SevenNet-0 (machine-learned potential) gives tetragonal Sc-Ta-Nb-Pd compound Sc₂TaNbPd₁₂ (space group No. 139) a S-wave velocity of the polycrystalline material of 2.001 km/s and a Debye temperature from elastic constants of 267.6 K. DFT-r2SCAN predicts that a (001)-oriented film of Sc-Hf-Ni compound ScHfNi (thickness: approx. 8 Å, indexing: ordered cell, substitution: Lu for outermost Sc) has a theoretical band gap Eg of 0.00 eV. DFT-PBEsol predicts that the (001) face of orthorhombic Ca-Ni-Ga compound CaNiGa₂ (space group No. 63) (6.9 Å thick) has a work function Φ of 3.97 eV. DFT (LDA) predicts that monoclinic Ca₂N₂S (space group No. 15) (remark: doubtful: it includes the strain energy of another functional's geometry) has an enthalpy of formation of -1.41 eV/atom. DFT-r2SCAN gives a (101)-oriented film of Fe-Pt-Pd compound Fe₃Pt₂Pd (~10 Å thick ({301} of the parent tetragonal lattice), outermost Pt replaced by Ag) a work function Φ of 4.28 eV. r2SCAN-L gives the point defect Hf_Pd (q = 0) in tetragonal Sr-Hf-Pd compound SrHfPd₂ (space group No. 123) (cell size N_atoms = 32) a D(E) averaged from about 0.4 eV below to about 0.4 eV above EF of 0.711 states/eV per atom. DFT-PBEsol gives orthorhombic NaB₆C (space group No. 38) a bulk modulus B0 of 191 GPa. DFT-r2SCAN gives Ta6Mo (space group I4/mmm) a D(E) averaged from about 0.4 eV below to about 0.4 eV above EF of 1.131 states/eV per atom. HSE03+SOC gives the (110) face of tetragonal Mg-Au-Sn compound Mg₂AuSn (space group No. 123) (6.9 Å thick) (remark: doubtful) a D(E) averaged from about 0.2 eV below to about 0.2 eV above EF of 0.433 states/eV per atom. PET-OMAD-S (machine-learned potential) gives the point defect Te_In (q = 0) (site 2 of 2) in monoclinic BiIn₂SbTe₆ (space group No. 8) (30-atom host supercell, chemical potentials taken from the elemental phases) (remark: doubtful: it includes the strain energy of another functional's geometry) a defect formation enthalpy ΔHf of 0.74 eV. BEEF-vdW gives a (110)-oriented film of Sr-Ca-Zn compound Sr₃CaZn₂ (thickness ≈ 8 Å, Ba substituted for the outermost Ca) a work function Φ of 2.81 eV. SOGGA gives orthorhombic Sr-Ir-Ag-Ga compound Sr₂Ir₃AgGa₄ (space group No. 21) a D(E) averaged from about 0.4 eV below to about 0.4 eV above EF of 0.466 states/eV per atom.